Computed values

A surface Al atom (bonded to 9 Al, and to Ti of the adsorbate; 0.1 Å below the adsorbate-free surface's top heavy atom; one of 2 alike) beside the adsorbed product of the step TiCl4 → TiCl3* + Cl* on clean Al(111) (0.91 nm⁻² coverage) was studied in r2SCAN+rVV10 (remark: the product may have lower forms), where its length of the shortest aluminum–aluminum bond equals 2.74 Å, its maximum Al–Al bond length equals 2.92 Å and its surface–adsorbate Al–Ti bond length equals 2.60 Å.